{"compound": "ordered K0.75Li0.25I", "space_group": "Pm-3m", "method": "PBE", "electron effective mass [electron masses]": 0.39}
{"compound": "CaMg2Sb2", "space_group": "P-3m1", "system": "(0001) in-plane biaxial strain of -1.5%", "method": "LDA", "electron effective mass [electron masses]": 0.27}
{"compound": "BaCO3", "space_group": "R3m", "system": "[0001] axis strained by +4.5%, remaining dimensions unchanged", "method": "PBE", "electron effective mass [electron masses]": 0.79}
{"compound": "zinc-blende GaP", "space_group": "F-43m", "system": "at 2 GPa", "method": "WC", "electron effective mass [electron masses]": 0.31, "measured": "GaP (zincblende, F-43m) at ambient pressure: electron mass = 0.35 m_e"}
{"compound": "β-cristobalite SiO2", "space_group": "I-42d", "system": "[001] axis strained by +2%, remaining dimensions unchanged", "method": "WC", "electron effective mass [electron masses]": 0.56, "measured": "SiO2 (amorphous): electron mass = 0.5 m_e (film, tunnelling effective mass, thermally grown thin oxide, Fowler-Nordheim tunnelling)"}
{"compound": "ordered Ga0.5Al0.5Sb", "space_group": "P-4m2", "system": "(001) in-plane biaxial strain of +1.2%", "method": "r²SCAN", "electron effective mass [electron masses]": 0.12}
{"compound": "wurtzite ZnO", "system": "(0001) in-plane biaxial strain of -1%", "method": "PBEsol", "electron effective mass [electron masses]": 0.14, "measured": "unstrained ZnO (wurtzite, P63mc): electron mass = 0.27 m_e"}
{"compound": "MgGeO3", "space_group": "R-3c", "method": "PBE", "electron effective mass [electron masses]": 0.31}
{"compound": "delafossite CuAlO2", "space_group": "R-3m", "method": "vdW-DF-cx", "electron effective mass [electron masses]": 0.63}
{"compound": "InAlP2", "space_group": "P-4m2", "system": "on the lattice of GaAlP2", "method": "AM05", "electron effective mass [electron masses]": 0.33}
{"compound": "BeMoO4", "space_group": "F-43m", "method": "PBEsol", "electron effective mass [electron masses]": 4.02}
{"compound": "NaLi2Bi", "space_group": "Fm-3m", "system": "on the lattice of NaLi2Sb", "method": "r²SCAN", "electron effective mass [electron masses]": 0.27}
{"compound": "ZnSiN2", "space_group": "P3m1", "system": "+2% equibiaxial strain in (10-10), other strain components zero", "method": "GLLB-SC", "electron effective mass [electron masses]": 0.25}
{"compound": "M'-YTaO4", "method": "PBEsol", "electron effective mass [electron masses]": 1.65}
{"compound": "B3 BeSe", "system": "(001) in-plane biaxial strain of -1.5%", "method": "AM05", "electron effective mass [electron masses]": 0.34}
{"compound": "SiC", "space_group": "P3m1", "system": "at 5 GPa", "method": "PBEsol", "electron effective mass [electron masses]": 0.34, "measured": "SiC (α, wurtzite, P63mc) at ambient pressure: electron mass = 0.6 m_e"}